| crystal | case | theory | remark | initial-state chemical shift of the O 1s binding energy from its mean in the defect-free film [eV] | ΔEB(O 1s, initial state) with respect to the same site in the defect-free cell [eV] |
|---|---|---|---|---|---|
| a-InGaZnO (In:Ga:Zn = 1:2:1) | O atom (neighbours Ga at 1.86 Å (which has 4 O), Zn at 2.08 Å (4 O), In at 2.15 Å (6 O), In at 2.42 Å (6 O); 2.62 Å from the defect) at an O vacancy holding one H (charge +1; as H on metal; the missing O was bonded to 1 In and 2 Ga; nearest metals Ga at 1.8 Å, In at 2.3 Å, Zn at 2.8 Å, Zn at 2.8 Å and Zn at 3.1 Å) | r²SCAN | not checked against measurements; a learned potential made the glass; without the cell's charged background, about 0.2 eV higher per unit of positive charge; with the core hole its sign may differ | 0.19 | 0.27 |
| amorphous ternary oxide containing indium and zinc in a mole ratio of 1 to 2 | O atom (bonded to 1 In and 2 Zn; to 1 In and 3 Zn without the defect; 3.06 Å from the defect) at an O vacancy holding one H (charge -1; as H on metal; the missing O was bonded to 4 Zn; nearest metals Zn at 1.7 Å, Zn at 1.7 Å, Zn at 1.9 Å, Zn at 2.3 Å and Zn at 3.2 Å) | r²SCAN | not checked against measurements; a learned potential made the glass; it may ionize in a larger cell; metals trap two of the electrons, and in HSE06 such forms are almost never as stable as charge +1; without the cell's charged background, about 0.2 eV higher per unit of positive charge; with the core hole its sign may differ | -0.42 | -0.10 |
| amorphous In-Ga-Zn oxide (In:Ga:Zn = 5:1:3) | O atom (bonded to 3 In; 3.35 Å from the defect) at interstitial H (charge +1; as a hydroxyl; nearest metals In at 2.5 Å, In at 2.6 Å, Zn at 2.6 Å, In at 2.7 Å and Zn at 2.7 Å) | r²SCAN | not checked against measurements; a learned potential made the glass; without the cell's charged background, about 0.2 eV higher per unit of positive charge; with the core hole its sign may differ | -0.20 | 0.14 |
| a-InGaZnO (In:Ga:Zn = 1:3:2) | O atom (bonded to 1 In, 2 Ga and 1 Zn; 2.68 Å from the defect) at interstitial H (charge -1; as a hydroxyl; nearest metals Ga at 2.4 Å, Zn at 2.5 Å, In at 2.6 Å, Zn at 2.8 Å and Zn at 2.8 Å) | r²SCAN | not checked against measurements; a learned potential made the glass; metals trap two of the electrons, and in HSE06 such forms are almost never as stable as charge +1; without the cell's charged background, about 0.2 eV higher per unit of positive charge; with the core hole its sign may differ | -0.45 | -0.04 |